DFT results

the dissociation of adsorbed CH3OH into CH2OH* and H* on Ir(211) bearing 1.6 hexafluoroacetylacetonate per nm² (1.82 nm² cell, hfac: hexafluoroacetylacetonate) was studied in RPBE//rev-vdW-DF2 (remark: the clean surface's cell may differ in width), where its ΔE_TS relative to the clean surface (gas-phase reference for both) equals -0.45 eV.